Simulation summary

## wurtzite ZnO containing 33.3 at.% magnesium relative to total cations, (0001) film, -1% biaxial strain, one Zn32Mg16O48 SQS, lowest-barrier unconstrained switching path found, 48 f.u.
r2SCAN+rVV10 results
remark: not checked against measurements
polarization reversal barrier: 64.6 meV per formula unit